Computed values

## cubic BN (F-43m) with C on 3.12% of the N sites (2.7×10²¹ cm⁻³), periodic array of neutral dopants, at the undoped r2SCAN lattice, a competing form, site symmetry 3m
DFT-r2SCAN results
remark: not checked against measurements
energy relative to the preferred configuration with -43m site symmetry: -0.01 eV
average C nearest-neighbor distance: 1.597 Å
min. NN distance of C: 1.557 Å
longest bond length around C: 1.719 Å
deviation of the carbon position from the ideal site: 0.08 Å
net magnetisation per impurity atom: 1 μB